When triclinic CaAlGa3O7 (P1) is calculated with HSE06 (remark: doubtful: it includes the strain energy of another functional's geometry), the mixing energy relative to CaGa4O7 and CaAl4O7 in the C2/c structure is 2.311 meV/atom.